{"compound": "AlN(10-10) (clean surface)", "system": "Cl atom (in Cl4Si2; bonded to Si; one of 2 alike) of reacted Si2Cl6 (split into Cl4Si2 (on Al and N) and 2 × Cl (on Al)), coverage 1.08 per nm²", "method": "r2SCAN ΔSCF on r2SCAN+rVV10 geometries", "remark": "not checked against measurements; other products may be lower", "Cl 2p3/2 XPS chemical shift referenced to the Cl atom bonded to Si in the free Si2Cl6 molecule [eV]": -1.44, "Cl 2p3/2 CLS in the initial-state approximation, relative to Cl bonded to Si in isolated Si2Cl6 molecules [eV]": -0.28, "Cl 2p3/2 core-level shift minus its initial-state part, relative to Cl bonded to Si in gas-phase Si2Cl6 [eV]": -1.16}
{"compound": "fluorinated wurtzite ZnO(10-10), with 11.9 F per nm²", "system": "Cl atom (in ClH2Si; bonded to Si) of reacted SiH2Cl2 (split into ClFH2Si (with F from the slab, with no bond to the surface) and Cl (on Zn)), coverage 0.75 per nm²", "method": "PBEsol ΔSCF on r2SCAN+rVV10 geometries", "remark": "not checked against measurements; the surface is metastable, as it has a lower form; other products may be lower", "Cl 2p3/2 XPS chemical shift referenced to the Cl atom bonded to Si in the free SiH2Cl2 molecule [eV]": -0.33}
{"compound": "hydroxylated (-111) surface of monoclinic HfO2 with 2.3 terminal and 2.3 bridging OH groups per nm²", "system": "Cl atom (bonded to Ta, and to Hf of the surface; Cl-Ta 2.53 Å, Cl-surface Hf 2.89 Å) of intact adsorbed TaCl5, coverage 0.76 per nm²", "method": "PBEsol ΔSCF on r2SCAN+rVV10 geometries", "remark": "not checked against measurements; a bond of the surface opens", "Cl 2p3/2 chemical shift referenced to gas-phase TaCl5, mean of 5 Cl bonded to Ta [eV]": -2.19}
{"compound": "hydroxylated m-ZrO2(-111) at a bridging OH coverage of 4.5 nm⁻²", "system": "Cl atom (in ClP; bonded to P; accepting an H bond from O) of reacted PCl3 (split into ClP (on O) and 2 × Cl (on Zr)), coverage 0.75 per nm²", "method": "PBEsol ΔSCF on r2SCAN+rVV10 geometries", "remark": "not checked against measurements; other products may be lower", "Cl 2p3/2 XPS chemical shift referenced to the Cl atom bonded to P in the free PCl3 molecule [eV]": -2.95}
{"compound": "bare (0001)-oriented β-Si3N4 surface", "system": "Cl atom (bonded to N of the surface) of reacted ClF3 (split into Cl (on N) and 3 × F (on Si)), coverage 0.67 per nm²", "method": "r2SCAN ΔSCF on r2SCAN+rVV10 geometries", "remark": "not checked against measurements; the surface is metastable, as it has a lower form; other products may be lower; less sure, as electrons probably drifted into a level that the hole pulls down", "Cl 2p3/2 binding energy shift relative to Cl bonded to 3 F in gas-phase ClF3 [eV]": -6.55, "final-state contribution to the Cl 2p3/2 core-level shift relative to Cl bonded to 3 F in gas-phase ClF3 [eV]": -2.62}
{"compound": "bare Ir(111)", "system": "Cl atom (bonded to In) of intact adsorbed InCl3, coverage 0.98 per nm²", "method": "r2SCAN ΔSCF on r2SCAN+rVV10 geometries", "remark": "not checked against measurements; at best metastable, as a reacted form is lower; a charge-transfer final state, so the main line may lie higher", "ΔBE(Cl 2p3/2) vs. Cl bonded to In in InCl3(g) (adsorbate-free surface work function Φ added) [eV]": -2.59, "electronic relaxation part of the work-function-corrected chlorine 2p3/2 XPS shift vs. Cl attached to In in InCl3 vapour (Φ of the adsorbate-free surface added) [eV]": -1.90}
{"compound": "clean (001)-oriented C54 TiSi2 surface", "system": "Cl atom (bonded to Ti of the surface) of reacted SiMeCl3 (split into CH3Cl2Si (on Si and Ti) and Cl (on Ti)), coverage 0.64 per nm²", "method": "PBEsol ΔSCF on r2SCAN+rVV10 geometries", "remark": "not checked against measurements; the thin slab distorts; the surface is metastable, as it has a lower form; other products may be lower", "core-level Cl 2p3/2 binding-energy shift (relative to Cl bonded to Si in gaseous SiMeCl3, after adding the adsorbate-free surface's work function) [eV]": -4.17}
{"compound": "TiN(111), with a full layer of NH in the places of the next N", "system": "Cl atom (bonded to Al; accepting 2 H bonds from N) of intact adsorbed AlMe2Cl, coverage 1.08 per nm²", "method": "RPBE ΔSCF on r2SCAN+rVV10 geometries", "remark": "not checked against measurements; an idealized termination; a bond of the surface opens; the hole is probably overscreened in this small cell", "core-level Cl 2p3/2 binding-energy shift (relative to Cl bonded to Al in gaseous AlMe2Cl, after adding the adsorbate-free surface's work function) [eV]": -4.11}
{"compound": "clean Co(0001)", "system": "Cl atom (bonded to 3 Co of the surface; one of 3 alike) of the adsorbed product of the step MoCl3* → MoCl2* + Cl* (earlier: MoCl5 dissociates at its bond to Cl, then the fragment gives Cl to the face), coverage 1.19 per nm²", "method": "r2SCAN ΔSCF on r2SCAN+rVV10 geometries", "remark": "not checked against measurements; the product may have lower forms", "ΔBE(Cl 2p3/2) vs. Cl bonded to H in HCl(g) (adsorbate-free surface work function Φ added) [eV]": -3.79, "Cl 2p3/2 BE shift, initial-state part (adsorbate-free surface WF added, reference: Cl bonded to H in gas-phase HCl) [eV]": 0.56, "electronic relaxation part of the work-function-corrected chlorine 2p3/2 XPS shift vs. Cl attached to H in HCl vapour (Φ of the adsorbate-free surface added) [eV]": -4.35}
{"compound": "amorphous Al2O3 with 7.2 OH per nm²", "system": "Cl atom (in Cl5Si2; bonded to Si; one of 5 alike) of the adsorbed product of the step O-H* + Si2Cl6 → O-Si(SiCl3)Cl2* + HCl (SiCl3 = trichlorosilyl), coverage 0.90 per nm²", "method": "PBEsol ΔSCF on r2SCAN+rVV10 geometries", "remark": "not checked against measurements; one small patch, and a learned potential made the glass; the surface is metastable, as it has a lower form; the product may have lower forms", "Cl 2p3/2 XPS chemical shift referenced to the Cl atom bonded to Si in the free Si2Cl6 molecule [eV]": -1.24}